Simulation summary

niobium vanadium molybdenum boride (NbVMo2B4) (Amm2, orthorhombic) by MACE-MPA-0 (machine-learned potential) -> lowest zone-center optical phonon frequency (negative if imaginary) 184.2 cm-1